First-principles data

1. VNiPt (No. 44), NM calculation: r2SCAN formation energy -0.45 eV atom⁻¹
2. AgV2F7 (No. 2): r2SCAN formation energy -2.85 eV atom⁻¹
3. Ba3Th3MoSb2 (No. 189): PBEsol formation energy -0.30 eV atom⁻¹
4. Mg2Hf5O12 (No. 2): r2SCAN formation energy -3.58 eV atom⁻¹
5. Hf2Re3Al (No. 194): r2SCAN formation energy -0.54 eV atom⁻¹
6. BaSc2TiRu2Ge (No. 129): r2SCAN formation energy -0.71 eV atom⁻¹
7. millerite (NiS) (R3m): r2SCAN formation energy -0.46 eV atom⁻¹; vs measured: formation enthalpy -82 kJ/mol (millerite, 298.15 K)
8. LiSr4Pt6AlF36 (P1): r2SCAN formation energy -2.49 eV atom⁻¹